Task: estimate the RPBE on rescaled r2SCAN geometries result for a freestanding NW (wire axis ∥ [0001], D = 1.01 nm) of hexagonal niobium disilicide (No. 180) (36 atoms per repeat, as Nb12Si24) (remark: not checked against measurements; partly reconstructed from the ideal cut).
Answer: formation energy per atom relative to the parent bulk crystal at 0 K 0.697 eV per atom and energy relative to bulk, normalised to the nominal surface area (T = 0 K) 1.89 J/m^2

Q: What does PBEsol on rescaled r2SCAN geometries give for an unsupported (110) film with a thickness of 3.95 nm, made of cubic osmium monosilicide (No. 221) (19 atomic layers) (remark: not checked against measurements)?
A: The formation energy per atom relative to the parent bulk crystal at 0 K is 0.083 eV per atom and the energy relative to bulk, normalised to the nominal surface area (T = 0 K) is 2.06 J/m^2.

Q: What does r2SCAN meta-GGA give for an unsupported (112) film with a thickness of 0.61 nm, made of tetragonal diplatinum silicide (No. 139) (3 atomic layers) (remark: not checked against measurements)?
A: The formation energy per atom relative to the parent bulk crystal at 0 K is 0.474 eV per atom and the energy relative to bulk, normalised to the nominal surface area (T = 0 K) is 1.50 J/m^2.

Q: What does PBEsol on rescaled r2SCAN geometries give for a freestanding NW (wire axis ∥ [001], D = 0.78 nm) of orthorhombic titanium disilicide (No. 63) (12 atoms per repeat, as Ti4Si8) (remark: not checked against measurements)?
A: The formation energy per atom relative to the parent bulk crystal at 0 K is 1.024 eV per atom and the energy relative to bulk, normalised to the nominal surface area (T = 0 K) is 2.28 J/m^2.

Task: estimate the PBEsol on rescaled r2SCAN geometries result for a free-standing 0.78 nm diameter [110] nanowire of TaN (Fm-3m) (14 atoms per repeat, as Ta7N7) (remark: not checked against measurements).
Answer: formation energy per atom relative to the parent bulk crystal at 0 K 0.779 eV per atom and energy relative to bulk, normalised to the nominal surface area (T = 0 K) 2.31 J/m^2

Q: What does RPBE on rescaled r2SCAN geometries give for an unsupported (110) film with a thickness of 1.89 nm, made of orthorhombic hafnium disilicide (No. 63) (32 atomic layers, both faces Si-terminated and cut 0.38 Å above the next Si layer) (remark: not checked against measurements)?
A: The energy ΔE above the bulk crystal at T = 0 K with diamond-phase Si as the reservoir for atoms in excess of stoichiometry is 0.150 eV per atom and the 0 K surface excess energy per nominal area with a diamond-cubic silicon reservoir for off-stoichiometric atoms is 1.38 J/m^2.

Task: estimate the r2SCAN meta-GGA result for a freestanding NW (wire axis ∥ [0001], D = 0.44 nm) of trigonal Pd2Al3 (No. 164) (5 atoms per repeat, as Al3Pd2) (remark: not checked against measurements).
Answer: formation energy per atom relative to the parent bulk crystal at 0 K 1.485 eV per atom and energy relative to bulk, normalised to the nominal surface area (T = 0 K) 1.66 J/m^2

Q: What does r2SCAN meta-GGA give for an unsupported (0001) film with a thickness of 2.23 nm, made of hexagonal rhenium (No. 194) (10 atomic layers) (remark: not checked against measurements)?
A: The formation energy per atom relative to the parent bulk crystal at 0 K is 0.225 eV per atom and the energy relative to bulk, normalised to the nominal surface area (T = 0 K) is 2.74 J/m^2.